Calculated properties

Within r2SCAN+rVV10, the (112) surface of LiNdBi (space group Pnma) is found to have a surface energy σ of 0.9 J m-2. Within DFT-r2SCAN, the (103) surface of Ba3Y2O6 (space group I4/mmm) is found to have a surface energy σ of 0.8 J m-2. The (010) surface of Mg8FeIn7F40 (space group C2) was studied in DFT-r2SCAN, where its surface energy σ equals 0.5 J m-2. Within r2SCAN+rVV10, In2CuAsTe2(001) (space group I-4m2) (remark: may be polar) is found to have a surface energy σ of 1.0 J m-2. Within DFT-r2SCAN, Ga4La3(11-20) (space group R-3) is found to have a surface energy σ of 0.8 J m-2. Within DFT-r2SCAN, the (301) surface of Sc2Te (space group Pnma) is found to have a surface energy σ of 0.9 J m-2. The (111) surface of PaScTc2 (space group Fm-3m) was studied in r2SCAN+rVV10, where its surface energy σ equals 2.1 J m-2. Al4Au3Zr2(110) (space group Cmce) was studied in DFT-r2SCAN, where its surface energy σ equals 1.6 J m-2. Within r2SCAN+rVV10, Tm2Te5(010) (space group Cmcm) is found to have a surface energy σ of 0.2 J m-2. Within DFT-r2SCAN, the (115) surface of Mg2Cu (space group Fddd) is found to have a surface energy σ of 1.1 J m-2. InY3N(100) (space group Pm-3m) was studied in DFT-r2SCAN, where its surface energy σ equals 1.2 J m-2. Within DFT-r2SCAN, Zn11Ba(110) (space group I41/amd) is found to have a surface energy σ of 1.0 J m-2.